r²SCAN+rVV10 predicts that RbFe2Cl2F5 [I4/mmm] has a net magnetization of 0.00 μB per atom.
PBE0 predicts that rocksalt caesium fluoride [Fm-3m] has a net magnetization of 0.00 μB per atom.
r²SCAN+rVV10 predicts that PbU2O4Cl4 [P2/m] has a net magnetization of 0.00 μB per atom.
DFT-HSE06 gives TlCaBiF6 [P-6] a net magnetization of 0.00 μB per atom.
DFT-r2SCAN predicts that PuCuSn [Pnma] has a net magnetization of 0.00 μB per atom.
DFT-r2SCAN predicts that Cs2LiScBr6 [R-3m] has a net magnetization of 0.00 μB per atom.
DFT-r2SCAN gives LaB3C3 [Pm-3n] a net magnetization of 0.00 μB per atom.
r²SCAN+rVV10 gives KBa2InS4 [Ama2] a net magnetization of 0.00 μB per atom.
DFT-HSE06 predicts that RbLu3Au2O6 [R-3m] has a net magnetization of 0.00 μB per atom.
r²SCAN+rVV10 gives 6H-BaFeO2F (remark: the magnetic order is undecided) a net magnetization of 0.33 μB per atom.
DFT-r2SCAN gives Zr2RhZn [Fm-3m] a net magnetization of 0.00 μB per atom.
r²SCAN+rVV10 predicts that strontium indium oxide [Fd-3m] has a net magnetization of 0.00 μB per atom.
DFT-PBE gives LiMg3Sn2 [Pn-3m] a net magnetization of 0.00 μB per atom.
r²SCAN+rVV10 gives Mn2SeS [Cmc21] a net magnetization of 0.00 μB per atom.
DFT-HSE06 predicts that TiSi2O6 [C2] has a net magnetization of 0.00 μB per atom.
r²SCAN+rVV10 gives Ta2Se [P4/nmm] a net magnetization of 0.00 μB per atom.